We ran r²SCAN-D4//ωB97X-D3(BJ) on gaseous MoOBr3 (name: tribromooxomolybdenum) (remark: not checked against measurements) and found that its IE_v is 8.29 eV, its adiabatic ionization energy is 8.11 eV, its vertical electron affinity is 2.45 eV, its electron affinity E(optimized neutral) − E(optimized anion) is 2.92 eV and its anion VDE is 3.18 eV.

When gaseous PtBr4 (name: platinum tetrabromide) is calculated with r²SCAN-D4//ωB97X-D3(BJ) (remark: not checked against measurements; a ground state's spin is unsure), the IE_v is 9.38 eV, the adiabatic ionization energy is 9.47 eV, the vertical electron affinity is 4.30 eV and the electron affinity E(optimized neutral) − E(optimized anion) is 4.37 eV.

We ran ωB97M-V//ωB97X-D3(BJ) on gaseous TaMe (name: methyltantalum) (remark: not checked against measurements) and found that its IE_v is 7.02 eV, its adiabatic ionization energy is 7.00 eV, its vertical electron affinity is 0.40 eV, its electron affinity E(optimized neutral) − E(optimized anion) is 0.49 eV and its anion VDE is 0.55 eV.

When gaseous ZnMe(OPh) (name: methyl(phenoxo)zinc) is calculated with ωB97M-V//ωB97X-D3(BJ) (remark: not checked against measurements), the IE_v is 7.84 eV, the adiabatic ionization energy is 7.55 eV, the electron affinity E(optimized neutral) − E(optimized anion) is 0.24 eV and the anion VDE is 1.45 eV.

When gaseous Si(NH2)3 (name: triamidosilicon) is calculated with B2GP-PLYP-D3(BJ)//ωB97X-D3(BJ) (remark: not checked against measurements), the IE_v is 6.73 eV, the adiabatic ionization energy is 5.30 eV, the vertical electron affinity is 0.14 eV, the electron affinity E(optimized neutral) − E(optimized anion) is 0.66 eV and the anion VDE is 1.39 eV.

When gaseous Ru(C4H6)(CO) (name: (butadiene)(carbonyl)ruthenium) is calculated with PBE0-D3(BJ)//ωB97X-D3(BJ) (remark: not checked against measurements), the IE_v is 7.58 eV, the adiabatic ionization energy is 7.02 eV, the vertical electron affinity is 0.61 eV, the electron affinity E(optimized neutral) − E(optimized anion) is 0.93 eV and the anion VDE is 1.18 eV.

When gaseous PGMEA (name: 1-methoxy-2-propyl acetate) is calculated with B2GP-PLYP-D3(BJ)//ωB97X-D3(BJ), the IE_v is 10.03 eV.

We ran B2GP-PLYP-D3(BJ)//ωB97X-D3(BJ) on gaseous Co(CO)2(NO)(PH3) (name: dicarbonyl(nitrosyl)(phosphine)cobalt) (remark: not checked against measurements) and found that its IE_v is 7.93 eV, its adiabatic ionization energy is 7.21 eV, its electron affinity E(optimized neutral) − E(optimized anion) is 0.77 eV and its anion VDE is 1.39 eV.